DFT results

wurtzite AlN in P63mc, Be on Al's site next to Si on Al's site, charge 0 by r2SCAN meta-GGA (remark: such values missed their lab check) -> initial-state chemical shift of the nitrogen 1s binding energy for one atom 1.0 Å from the centre of the defect, referenced to the perfect lattice 0.25 eV, nitrogen 1s initial-state chemical shift in binding energy, referenced to the perfect lattice and averaged over the 2 atoms in the lower-valued of 2 distinct sets lying 2.4 Å from the centre of the defect -0.45 eV, initial-state N 1s core-level binding energy shift relative to the pristine crystal, averaged over 2 atoms at 2.4 Å from the defect center (higher value of 2 inequivalent site types at that distance) 0.71 eV, initial-state N 1s core-level binding-energy shift relative to the perfect crystal (single atom 3.2 Å from the defect center, lower value of the 2 inequivalent sites at that distance) -0.42 eV, N 1s BE(defective) − BE(pristine), initial state only, single atom, higher-valued of 2 kinds of site at 3.2 Å from the defect centre 0.77 eV
HfO2 in Pca21, Sc on Hf's site next to Si on Hf's site, charge 0, spin 1/2, about C1 symmetry, nucleus: O with 3 Hf at 2.01 to 2.22 Å, 2.77 Å from the atom with the most spin by r2SCAN on HSE06 geometries (remark: a lower, rearranged state exists; the electron may be partly the host's own) -> quadrupolar coupling constant χ of oxygen-17 1.66 MHz, integrated spin magnetization in the atom's Voronoi volume 0.039 electrons
amorphous In-Ga-Zn-O (In:Ga:Zn = 3:1:1), O atom (bonded to 2 In and 2 Zn; 2.90 Å from the defect) at an O vacancy (charge 0; the missing O was bonded to 2 In and 2 Zn; nearest metals Zn at 1.5 Å, In at 1.9 Å, In at 2.3 Å, Zn at 2.3 Å and Zn at 3.5 Å) by HSE06 on r2SCAN geometries (remark: such values missed their lab check; a learned potential made the glass; it may ionize in a larger cell) -> ¹⁷O quadrupole coupling C_Q (eQV_zz/h) 1.45 MHz
cubic trimolybdenum silicide in #223, nickel-on-molybdenum substitution by RPBE on r2SCAN geometries (remark: not checked against measurements) -> Ni impurity formation energy, referenced to bulk Ni and bulk Mo 1.15 eV